Calculated properties

PrOI(001) [P4/nmm]/BaSnO3(100) [Pm-3m] interface, lattice match 2
functional: r²SCAN+rVV10
work of separation: 0.302 J/m²
shortest distance across: 3.36 Å
interface dipole: -0.410 eV

YF3(010)–Sc(0001) interface
functional: r²SCAN+rVV10
spacing: 1.14 Å

Rb2Se3(010) [Cmc2_1]/GaAs(100) [F-43m] interface
functional: r²SCAN+rVV10
work of separation: 0.517 J/m²
shortest distance across: 2.53 Å
interface dipole: -2.54 eV

Fm-3m NiSi2(110) on R-3m LiRhO2(0001)
functional: r²SCAN+rVV10
remark: this method failed a lab check: work of separation
work of separation: 0.576 J/m²